[r²SCAN] B2 zirconium cobalt (Pm3̄m): density ρ = 7.55 g/cm3, cohesive energy = 5.53 eV/atom, density of states at the Fermi level = 0.525 per eV per atom; vs measured: density = 7.7 g/cm³
[r²SCAN+rVV10] MnNiSi₂ (P2₁): largest atom-resolved magnetic moment = 1.66 Bohr magnetons, spontaneous magnetization = 0.00 T, absolute spin polarisation at the Fermi level = 0.00 %, energetic preference for ferromagnetism over the lowest-lying alternative ordering = -25 meV per magnetic atom